crystal & case & method & remark & ¹⁷O C_Q [MHz] \\
\hline
amorphous InGaZnO4 (cooled at 270 K/ps) & O atom (bonded to 1 In, 1 Ga and 1 Zn; 3.62 Å from the defect) at an O vacancy holding two H (charge 0; as two H on metals; the missing O was bonded to 3 Zn; nearest metals Zn at 1.6 Å, Zn at 2.1 Å, Zn at 2.3 Å, Zn at 3.1 Å and In at 3.7 Å) & HSE06 on r²SCAN geometries & such values missed their lab check; a learned potential made the glass & 3.66 \\